Formula; Space group; Case; Theory; Remark; Result
MgZnO2; R-3m; -3% (0001) biaxial strain; PBEsol; -; "energy relative to the unstrained cell 20.95 meV/atom; mean in-plane stress, positive in tension -12.04 GPa"
In2PbP2; Cmcm; +1.6% [100] uniaxial strain; PBEsol; -; "energy relative to the unstrained cell 2.117 meV/atom; uniaxial stress, positive in tension 1.817 GPa"
Rb2CaHfSe4; C2/m; +2.4% uniaxial strain along [100]; PBE; -; "energy relative to the unstrained cell 2.691 meV/atom; uniaxial stress, positive in tension 1.256 GPa"
rutile vanadium dioxide; P4_2/mnm; +1.5% (110) biaxial strain; CHGNet 0.3.0 (machine-learned potential); doubtful: it relaxed to a cell whose proportions differ from the given one's by over 8%; "energy relative to the unstrained cell 5.898 meV/atom; mean in-plane stress, positive in tension 6.291 GPa"
Ti2SiTe6; C2/m; under biaxial strain of +2% in the (001) plane, other dimensions fixed; rev-vdW-DF2; doubtful; energy relative to the unstrained cell 7.380 meV/atom
HfSSe; P3m1; +1.5% shear strain between [1-100] and [11-20]; LDA; -; "energy relative to the unstrained cell 0.882 meV/atom; shear stress 0.858 GPa"
lead sulfite; P2_1/m; +2% [001] uniaxial strain; PET-OMat-S (machine-learned potential); -; "energy relative to the unstrained cell 0.743 meV/atom; uniaxial stress, positive in tension 0.780 GPa"
SnGeSeTe; Pmm2; under biaxial strain of +1.5% in the (001) plane, other dimensions fixed; LDA; -; "energy relative to the unstrained cell 4.681 meV/atom; mean in-plane stress, positive in tension 1.792 GPa"
chromium ditelluride; -; sheet, uniaxially strained by +1.6% along a shortest lattice vector; PET-OMat-S (machine-learned potential); -; "energy relative to the unstrained cell 0.710 meV/atom; uniaxial stress, positive in tension 0.402 N/m"
alpha-LiAlO2; R-3m; +0.8% uniaxial strain along [1-100]; vdW-DF-C09; -; "energy relative to the unstrained cell 0.607 meV/atom; uniaxial stress, positive in tension 2.924 GPa"
Sc2InGaO6; P-3m1; -1% (0001) biaxial strain; PBEsol; -; "energy relative to the unstrained cell 3.412 meV/atom; mean in-plane stress, positive in tension -4.282 GPa"
Na3BiO4; Cmmm; under biaxial strain of -2.4% in the (001) plane, other dimensions fixed; PET-OMat-S (machine-learned potential); -; "energy relative to the unstrained cell 6.721 meV/atom; mean in-plane stress, positive in tension -3.577 GPa"
magnesium metastannate; R32; +2.4% [11-20] uniaxial strain; PBEsol; -; "energy relative to the unstrained cell 4.060 meV/atom; uniaxial stress, positive in tension 5.038 GPa"
B2 nickel monoaluminide; Pm-3m; +2% [110] uniaxial strain; EAM (force field); -; "energy relative to the unstrained cell 2.311 meV/atom; uniaxial stress, positive in tension 3.335 GPa"
Pb5Se3Te2; C2/m; -0.8% (0001) biaxial strain; PET-OMat-S (machine-learned potential); -; "energy relative to the unstrained cell 0.701 meV/atom; mean in-plane stress, positive in tension -0.426 GPa"
HfZrN2; C2/m; +3% uniaxial strain along [001]; PET-MAD-S 1.6 (machine-learned potential); -; "energy relative to the unstrained cell 13.97 meV/atom; uniaxial stress, positive in tension 12.26 GPa"
lanthanum yttrium oxide; P3m1; -2% [0001] uniaxial strain; PBEsol; -; "energy relative to the unstrained cell 1.979 meV/atom; uniaxial stress, positive in tension -1.967 GPa"
MnFe2Ni3; P2/m; +1% (001) biaxial strain; MEAM (force field); -; "energy relative to the unstrained cell 2.091 meV/atom; mean in-plane stress, positive in tension 2.848 GPa"
Ge2N2O; Cmc2_1; +3% [010] uniaxial strain; PBE; -; "energy relative to the unstrained cell 5.153 meV/atom; uniaxial stress, positive in tension 4.047 GPa"
Li3Mn3SbO8; C2/m; +2.4% biaxial strain in the (001) plane; MACE-MPA-0 (machine-learned potential); -; "energy relative to the unstrained cell 6.787 meV/atom; mean in-plane stress, positive in tension 3.886 GPa"
rhombohedral barium titanate; R3m; under biaxial strain of +2% in the (0001) plane, other dimensions fixed; MACE-MPA-0 (machine-learned potential); -; "energy relative to the unstrained cell 9.116 meV/atom; mean in-plane stress, positive in tension 5.070 GPa"
SnCSi2O8; C2; -1.5% biaxial strain in the (001) plane; SCAN; doubtful: it includes the strain energy of another functional's geometry; energy relative to the unstrained cell -2.059 meV/atom
Co2PdNi2; R-3m; +1% (0001) biaxial strain; EAM (force field); -; "energy relative to the unstrained cell 2.209 meV/atom; mean in-plane stress, positive in tension 2.895 GPa"
Ca3Cu2O4Cl2; I4/mmm; +1% (001) biaxial strain; LDA; -; energy relative to the unstrained cell 2.300 meV/atom
PbCdI4; P3m1; +2.4% (0001) biaxial strain; revPBE+D3(BJ); -; "energy relative to the unstrained cell 4.683 meV/atom; mean in-plane stress, positive in tension 0.824 GPa"
MgCdZnO3; P3m1; -1% biaxial strain in the (0001) plane; PET-OMat-S (machine-learned potential); -; "energy relative to the unstrained cell 1.896 meV/atom; mean in-plane stress, positive in tension -2.814 GPa"
LuGa2AlS6; R3; +3% biaxial strain in the (0001) plane; MACE-MPA-0+D3(BJ) (machine-learned potential); -; "energy relative to the unstrained cell 17.67 meV/atom; mean in-plane stress, positive in tension 4.772 GPa"
CdZnTi2O6; R3; +0.5% (0001) biaxial strain; PBEsol; -; "energy relative to the unstrained cell 0.543 meV/atom; mean in-plane stress, positive in tension 1.865 GPa"
LiBaAs; P-6m2; +1.2% (0001) biaxial strain; r2SCAN; -; "energy relative to the unstrained cell 1.923 meV/atom; mean in-plane stress, positive in tension 1.105 GPa"
LiCo3O6; C2/m; +1% (001) biaxial strain; PET-OMat-S (machine-learned potential); -; "energy relative to the unstrained cell 2.071 meV/atom; mean in-plane stress, positive in tension 3.243 GPa"
BaPb; Cmcm; -1.6% (001) biaxial strain; MACE-MPA-0 (machine-learned potential); -; "energy relative to the unstrained cell 3.454 meV/atom; mean in-plane stress, positive in tension -0.828 GPa"
Ba4BiAsSb2O12; I4/mmm; +1% uniaxial strain along [001]; PET-MAD-S 1.6 (machine-learned potential); -; "energy relative to the unstrained cell 0.664 meV/atom; uniaxial stress, positive in tension 1.382 GPa"